r²SCAN+rVV10 gives the 180° polarization domain wall on the (100) plane of orthorhombic HfO2 (space group No. 29, Pca2_1) (with the tetragonal pattern reversed and the polar layers in register) a mean Hf bond length inside a domain of 2.143 Å, a d_mean(Hf) at the domain wall of 2.154 Å and a mean bond length about Hf atoms at the energy maximum along the wall-migration path of 2.144 Å. r²SCAN+rVV10 gives the 180° polarization domain wall on the (010) plane of orthorhombic Hf0.5Zr0.5O2 (space group No. 29, Pca2_1) (with the tetragonal pattern kept and the polar layers in register, cations ordered in planes that alternate along c, at -3% biaxial strain across the polar axis) a mean Hf bond length inside a domain of 2.118 Å, a mean Zr bond length inside a domain of 2.134 Å, a d_mean(Hf) at the domain wall of 2.195 Å, a d_mean(Zr) at the domain wall of 2.206 Å, a mean bond length about Hf atoms at the energy maximum along the wall-migration path of 2.153 Å and a mean bond length about Zr atoms at the energy maximum along the wall-migration path of 2.168 Å.